Computed values

compound	space group	system	theory	remark	m_e* [mₑ]	expt.
Zn2InAl3O8	Cm	-	DFT-PBEsol	-	0.29	-
Ge4SSe2Te	Pm	-	rev-vdW-DF2	-	0.28	-
LaZnPO	P4/nmm	+1% biaxial strain in the (100) plane	PW91	-	0.25	-
Mg4GeSiO8	P3m1	+2.25% isotropic strain within the (10-10) plane	DFT-PBEsol	-	0.40	-
hexagonal ZnSe	-	-3% isotropic strain within the (0001) plane	DFT-PBE	-	0.10	unstrained ZnSe (F-43m): electron mass = 0.16 m_e (298 K, density-of-states)
MgZn3O4	Pmm2	-0.75% biaxial strain in the (001) plane	BLYP+D3	-	0.22	-
Si11GeN16	P1	-	GLLB-SC	-	0.52	-
Mg3ZnO4	C2/m	-3.6% isotropic strain within the (001) plane	DFT-PBEsol	-	0.33	-
Sr2TiSnO6	P4/mmm	+4.5% shear deformation between [110] and [001]	DFT-PBE	-	0.41	-
GeSiS4	I-4	under uniaxial strain of +1.2% in the [110] direction	WC	-	0.65	-
alpha-Cs3Sb2Cl9	P321	-	revPBE+D3(BJ)	-	0.93	-
ScAlN2	P4/mmm	+3% shear strain between [100] and [001]	vdW-DF-C09	-	0.22	-
Pb2STe	Pmm2	-	GLLB-SC	-	0.24	-
Sr2BN2Cl	R-3m	-	DFT-PBEsol	-	0.41	-
HfSnS3Se	P3m1	-	DFT-PBE	-	0.44	-
GaAlAs2	Cm	-1% isotropic strain within the (001) plane	DFT (LDA)	-	0.08	-
MgGeN2	P3m1	-	DFT-PBE	doubtful: the gap is so narrow that the bands may be inverted	0.12	-
Cu2CaO2	I41/amd	-	DFT-PBE	-	0.26	-
YInGa2Al2Sb6	Cm	-	DFT-PBEsol	doubtful: the gap is so narrow that the bands may be inverted	0.05	-
hexagonal MoTe2	-	(0001) biaxial strain, ε_∥ = +1.5%, ε_⊥ = 0	GLLB-SC	doubtful	0.54	-
HgPNI2	Amm2	pressurized to 3 GPa	DFT (LDA)	doubtful: the k-points may have missed a band edge, or a crossing of bands	0.64	-
Y2GeSiO7	Cm	-1.5% uniaxial strain along [001]	vdW-DF-cx	-	0.48	-
AlF3	R-3c	lattice parameters set to CrF3 values	DFT-PBE	-	0.54	-
Y4AsO4Cl	P2/m	under uniaxial strain of +0.5% in the [010] direction	DFT-PBE	-	0.71	-
CdZn2S2Se	P3m1	lattice parameters set to MgZn2S2Se values	PBEsol+D3(BJ)	-	0.13	-
ScB7N8	Cm	uniaxial strain ∥ [010]: +3%, transverse dimensions constant	DFT (LDA)	-	1.10	-
Ga2Al2P3As	Pm	-	DFT (LDA)	-	0.37	-
MgGeNP	P3m1	under uniaxial strain of -1% in the [11-20] direction	LAK	-	0.34	-
MgSiO3	C2/m	-	DFT-PBE	-	0.42	-
Sn2GaTaO6	P4/mmm	-	DFT-PBEsol	doubtful	0.41	-
zinc-blende HfC	F-43m	at 12 GPa	DFT-PBEsol	doubtful: the gap is so narrow that the bands may be inverted	0.82	-
CdZnS2	R3m	under uniaxial strain of -1.6% in the [0001] direction	DFT-r2SCAN	-	0.17	-